DFT results

Formula	Space group	System	Functional	Remark	E_vac − EF [eV]	measured
strontium palladium phosphide SrPdP	No. 109	(100) slab, 10.5 Å thick	DFT (r2SCAN)	-	3.24	-
Fe4Co3PtNi2	Amm2	(010) surface, 3.6 Å film	DFT (PBEsol)	-	4.84	-
Au2Sn intermetallic	No. 139	(101) slab, 13.6 Å thick	DFT (r2SCAN)	-	4.39	-
MgLaPd2Al	P4/nmm	(100) surface, 10.7 Å film	DFT (PBEsol)	-	3.52	-
MgAg2Cu	Fm-3m	(110) surface, 6.7 Å film	DFT (r2SCAN)	doubtful: the k-mesh, or the interpolation on it, may be too coarse	4.18	-
Pd3Cu	-	(0001) film, about 9 Å thick, with Zn for the outermost Cu	hybrid DFT (HSE06)	-	4.90	-
niobium iron arsenide Nb6FeAs2	No. 189	(10-10) slab, 6.1 Å thick	r2SCAN+rVV10	-	4.31	-
hcp Al (10-11) surface	-	15.3 Å thick	HSEsol	-	4.27	Al (phase not stated): work function 4.28 eV (electrode, literature value used for barrier calculation)